Compound  Symmetry  Case  Theory  Remark  Result
ordered Mg0.5Hg0.5Se  Pmn21  electrons as charge carriers  HSE06 + spin-orbit coupling  -  Seebeck coefficient at 300 K (doping 1e+18 per cm³) -243 μV/K; Seebeck coefficient at 300 K (doping 1e+19 per cm³) -88 μV/K; Seebeck coefficient at 300 K (doping 1e+20 per cm³) -24 μV/K
Sr2O(CN2)  R-3m  -  r²SCAN  -  highest phonon frequency 2219 cm-1; highest longitudinal phonon frequency at gamma 2219 cm-1; mean phonon frequency 419 cm-1; Debye temperature of the mean phonon frequency 804 K; widest phonon gap 720 cm-1; zero point energy 77.9 meV/atom
FeAlF5  Immm  -  r2SCAN+U  has imaginary modes; without LO-TO splitting  top optical phonon 709 cm-1
Ta2MoSeS5  Cm  -  r2SCAN+rVV10  -  states at Fermi level with spin-orbit coupling 0.58 per eV per atom
S4I2O15  P1  -  r2SCAN+rVV10  -  mean phonon frequency (S) 648 cm-1; mean phonon frequency (I) 136 cm-1; mean phonon frequency (O) 498 cm-1
Ni2FeRhO6  R3  calculated at 300 K  r2SCAN+U  -  lattice thermal conductivity within one 100 nm grain (a) 8.0 W/(m K); lattice thermal conductivity within one 100 nm grain (b) 8.0 W/(m K); lattice thermal conductivity within one 100 nm grain (c) 7.8 W/(m K)
ordered In0.5Al0.5Sb  I-42d  -  r2SCAN+rVV10  -  mean phonon frequency (In) 116 cm-1; mean phonon frequency (Al) 275 cm-1; mean phonon frequency (Sb) 122 cm-1
BaH2TeO2F4  Pmn21  -  r²SCAN  -  mean on site force constant (Ba) 95 N/m; mean on site force constant (H) 259 N/m; mean on site force constant (Te) 427 N/m; mean on site force constant (O) 395 N/m; mean on site force constant (F) 82 N/m
Cu3GaAl2Se6  C2  -  r²SCAN  -  rms displacement along one axis (Se, 0 K) 4.2 pm; rms displacement along one axis (Se, 300 K) 9.4 pm
pyroxene CaCoGe2O6  -  -  r2SCAN+U  -  vibrational free energy (50 K) 70 meV/atom; vibrational free energy (100 K) 69 meV/atom; vibrational free energy (200 K) 60 meV/atom; vibrational free energy (298 K) 45 meV/atom; vibrational free energy (600 K) -39 meV/atom; vibrational free energy (1000 K) -205 meV/atom
BaSr2Cr2O8  C2  -  r2SCAN+U  -  nearest neighbours (Cr–O) 1.69 Å; nearest neighbours (Sr–O) 2.51 Å; nearest neighbours (Ba–O) 2.68 Å
ZrTa(PO4)3  R3c  -  r²SCAN  -  electron Frohlich coupling 5.67; hole Frohlich coupling 8.57; mean longitudinal polar phonon 85 meV